DFT results

[r²SCAN+rVV10] Rb2SnBi (Pbcm): field gradient Vzz (Sn) = 11.9 ×10²¹ V/m², field gradient's asymmetry (Sn) = 0.70, field gradient Vzz (Bi) = -70.3 ×10²¹ V/m², field gradient's asymmetry (Bi) = 0.36, quadrupole coupling size (Bi) = 717 MHz, highest NQR line (Bi) = 118 MHz
[r2SCAN meta-GGA] Nb3Mn3Ge2Si (P-62m): field gradient Vzz (Nb) = -3.43 ×10²¹ V/m², field gradient's asymmetry (Nb) = 0.69, quadrupole coupling size (Nb) = 26.6 MHz, highest NQR line (Nb) = 4.26 MHz, field gradient Vzz (Mn) = 1.41 ×10²¹ V/m², field gradient's asymmetry (Mn) = 0.64
[r2SCAN meta-GGA] Cu-Al compound Cu3Al (Immm): field gradient Vzz (Al) = -0.07 ×10²¹ V/m², field gradient's asymmetry (Al) = 0.16, quadrupole coupling size (Al) = 0.237 MHz, highest NQR line (Al) = 0.071 MHz
[r2SCAN meta-GGA] LiBaErS3 (lithium barium erbium sulfide) (Cmcm): field gradient Vzz (Li) = -0.037 ×10²¹ V/m², field gradient's asymmetry (Li) = 0.14, quadrupole coupling size (Li) = 0.036 MHz, highest NQR line (Li) = 0.018 MHz, field gradient Vzz (Ba) = -1.48 ×10²¹ V/m², field gradient's asymmetry (Ba) = 0.84
[r2SCAN meta-GGA] Ti-Nb-Ru compound Ti2Nb6Ru (C2/m): field gradient Vzz (Ti) = 0.97 ×10²¹ V/m², field gradient's asymmetry (Ti) = 0.67, quadrupole coupling size (Ti) = 5.82 MHz, highest NQR line (Ti) = 1.19 MHz, field gradient Vzz (Ru) = 5.93 ×10²¹ V/m², field gradient's asymmetry (Ru) = 0.73
[r2SCAN meta-GGA] Ag-Zn-Ga compound Ag4Zn4Ga (I4/mmm): field gradient Vzz (Ga) = -1.00 ×10²¹ V/m², field gradient's asymmetry (Ga) = 0.00, quadrupole coupling size (Ga) = 4.14 MHz, highest NQR line (Ga) = 2.07 MHz
[r²SCAN+rVV10] In2Te2Se (I41md): field gradient Vzz (Se) = -33.9 ×10²¹ V/m², field gradient's asymmetry (Se) = 0.39
[r2SCAN meta-GGA] Y-Ru-Sn compound Y6RuSn2 (P-62m): field gradient Vzz (Ru) = 6.68 ×10²¹ V/m², field gradient's asymmetry (Ru) = 0.00, quadrupole coupling size (Ru) = 74.3 MHz, highest NQR line (Ru) = 22.3 MHz, field gradient Vzz (Sn) = 0.76 ×10²¹ V/m², field gradient's asymmetry (Sn) = 0.00
[r²SCAN+rVV10] Sr2CaAsCl3 (P4/mmm): field gradient Vzz (Sr) = -9.91 ×10²¹ V/m², field gradient's asymmetry (Sr) = 0.23, quadrupole coupling size (Sr) = 73.1 MHz, highest NQR line (Sr) = 12.1 MHz, field gradient Vzz (Ca) = -5.62 ×10²¹ V/m², field gradient's asymmetry (Ca) = 0.00
[r²SCAN+U+rVV10] WP5O15 (P21/m): field gradient Vzz (W) = -20.5 ×10²¹ V/m², field gradient's asymmetry (W) = 0.49
[r²SCAN+rVV10] SO3 (Ama2): field gradient Vzz (S) = -11.1 ×10²¹ V/m², field gradient's asymmetry (S) = 0.13, quadrupole coupling size (S) = 18.6 MHz, highest NQR line (S) = 9.31 MHz
[r2SCAN meta-GGA] Sc2RhGe2 (scandium rhodium germanide) (P4/mbm): field gradient Vzz (Ge) = 8.45 ×10²¹ V/m², field gradient's asymmetry (Ge) = 0.72, quadrupole coupling size (Ge) = 40.0 MHz, highest NQR line (Ge) = 6.38 MHz
[r2SCAN meta-GGA] BaRhN (barium rhodium nitride) (P42/mmc): field gradient Vzz (N) = -4.82 ×10²¹ V/m², field gradient's asymmetry (N) = 0.00, quadrupole coupling size (N) = 2.38 MHz, highest NQR line (N) = 1.79 MHz
[r2SCAN meta-GGA] Ir-Cu-Zn compound IrCu6Zn10 (P-31m): field gradient Vzz (Cu) = -3.31 ×10²¹ V/m², field gradient's asymmetry (Cu) = 0.36, quadrupole coupling size (Cu) = 17.6 MHz, highest NQR line (Cu) = 9.00 MHz
[r2SCAN meta-GGA] ScHf5C6 (scandium hafnium carbide) (C2/m): field gradient Vzz (Sc) = 0.11 ×10²¹ V/m², field gradient's asymmetry (Sc) = 0.21, quadrupole coupling size (Sc) = 0.596 MHz, highest NQR line (Sc) = 0.127 MHz
[r2SCAN meta-GGA] RbPtIrO6 (rubidium platinum iridium oxide) (P312): field gradient Vzz (Rb) = -2.35 ×10²¹ V/m², field gradient's asymmetry (Rb) = 0.00, quadrupole coupling size (Rb) = 7.59 MHz, highest NQR line (Rb) = 3.79 MHz, field gradient Vzz (O) = -8.61 ×10²¹ V/m², field gradient's asymmetry (O) = 0.54